GaMgNiRu [F-43m] / r2SCAN+rVV10 / average DOS within approximately ±0.4 eV of the Fermi level 0.396 states/eV per atom
Ni4PdSc5 [P4/mmm] / EV93 / average DOS within approximately ±0.4 eV of the Fermi level 0.692 states/eV per atom
Mg3Pd [P63cm], neutral V_{Mg} defect (site 2 of 4), 24-site supercell / r2SCAN / average DOS within approximately ±0.4 eV of the Fermi level 0.419 states/eV per atom
Ba4FN2 [R-3m] / HSE06 / average DOS within approximately ±0.4 eV of the Fermi level 0.210 states/eV per atom
mitrofanovite Pt3Te4, Zr_{Pt} defect (next to 3 Pt and 3 Te), 1 out of 12 / r2SCAN / average DOS within approximately ±0.4 eV of the Fermi level 0.360 states/eV per atom
Mn5Ti3 [Im-3m] / optB88-vdW / average DOS within approximately ±0.4 eV of the Fermi level 0.967 states/eV per atom
AlC2PV4 [P-6m2], N_{C} defect, 1 out of 8 / HSE06 / average DOS within approximately ±0.4 eV of the Fermi level 0.350 states/eV per atom
Cu3Ga4IrSr2 [P-4m2], neutral Ga_{i} defect, 30-site supercell / PBEsol / average DOS within approximately ±0.4 eV of the Fermi level 0.442 states/eV per atom
PdSn2 [Fm-3m], neutral Pd_{Sn} defect, 24-site supercell / r2SCAN (remark: doubtful) / average DOS within approximately ±0.4 eV of the Fermi level 0.419 states/eV per atom
AgBa8Rh3 [R-3m], neutral V_{Ba} defect (next to 1 Ag and 2 Rh), 24-site supercell / PBEsol / average DOS within approximately ±0.4 eV of the Fermi level 0.666 states/eV per atom
Sc2MoSi2 [P4/mbm] / LDA / average DOS within approximately ±0.4 eV of the Fermi level 0.647 states/eV per atom
As2Ga3In4Sb5 [P1] / BEEF-vdW / average DOS within approximately ±0.4 eV of the Fermi level 0.517 states/eV per atom
IrPd3Ge2Si2 [Pm] / HSE06 / average DOS within approximately ±0.4 eV of the Fermi level 0.196 states/eV per atom
Ge3Te4 [C2/m] / r2SCAN / average DOS within approximately ±0.4 eV of the Fermi level 0.399 states/eV per atom
Au3Cu5Sn8 [P3m1], neutral V_{Cu} defect (site 4 of 5), 48-site supercell / r2SCAN / average DOS within approximately ±0.4 eV of the Fermi level 0.336 states/eV per atom
D019 InNi3 / r2SCAN / average DOS within approximately ±0.4 eV of the Fermi level 0.828 states/eV per atom / degree of spin polarisation around E_F -45.28 % / largest local magnetic moment (spin contribution) 0.323 μ_B
AgBa2Ga3 [Fmmm], Sr_{Ba} defect (next to 2 Ag and 10 Ga), 1 out of 8 / LDA / average DOS within approximately ±0.4 eV of the Fermi level 0.695 states/eV per atom
Ti3AlC [Pm-3m] / r2SCAN+D3(BJ) / average DOS within approximately ±0.4 eV of the Fermi level 0.620 states/eV per atom
Ca2Ge2Pt [C2/m] / BEEF-vdW / average DOS within approximately ±0.4 eV of the Fermi level 0.428 states/eV per atom
Hf4STe9Zr [Cm] / LDA / average DOS within approximately ±0.4 eV of the Fermi level 0.275 states/eV per atom
Ag3SbTe4 [C2/m] / PBEsol / average DOS within approximately ±0.4 eV of the Fermi level 0.436 states/eV per atom
Ir4Mg3Zr [P4/mmm], neutral V_{Mg} defect (site 3 of 3), 32-site supercell / GAM / average DOS within approximately ±0.4 eV of the Fermi level 0.521 states/eV per atom
Se4VZr [P2/m] / LDA / average DOS within approximately ±0.4 eV of the Fermi level 0.608 states/eV per atom / degree of spin polarisation around E_F 54.55 % / largest local magnetic moment (spin contribution) 1.022 μ_B
Ta3W3C2N4 [P3m1] / r2SCAN+rVV10 / average DOS within approximately ±0.4 eV of the Fermi level 0.165 states/eV per atom
Al6CoCu2Ni3 [Amm2], neutral V_{Ni} defect (site 1 of 3), 24-site supercell / HSE06 / average DOS within approximately ±0.4 eV of the Fermi level 0.273 states/eV per atom
La2Ir3CoSi4 [P-4m2], Ba substituting for La, 1 in 6 / PBEsol (remark: doubtful: it relaxed to a cell whose proportions differ from the given one's by over 8%) / average DOS within approximately ±0.4 eV of the Fermi level 0.518 states/eV per atom
Cu2MoNi3Ru2 [Pmm2] / AM05 / average DOS within approximately ±0.4 eV of the Fermi level 1.105 states/eV per atom
Ca2Mg9Sr [R-3m], neutral V_{Mg} defect (site 3 of 3), 48-site supercell / HISS / average DOS within approximately ±0.4 eV of the Fermi level 0.493 states/eV per atom
Au2BiSr2 [P4/mbm], Cu_{Au} defect, 1 out of 12 / HISS / average DOS within approximately ±0.4 eV of the Fermi level 0.419 states/eV per atom
Cu3GaZr2 [Fmmm] / r2SCAN (remark: doubtful) / average DOS within approximately ±0.4 eV of the Fermi level 0.665 states/eV per atom
Bi2Pd2Sr [P-1] / r2SCAN-L / average DOS within approximately ±0.4 eV of the Fermi level 0.474 states/eV per atom
Pt2Sc4Zn [R-3m], Mg_{Sc} defect (11-fold site), 1 out of 16 / PBEsol / average DOS within approximately ±0.4 eV of the Fermi level 0.706 states/eV per atom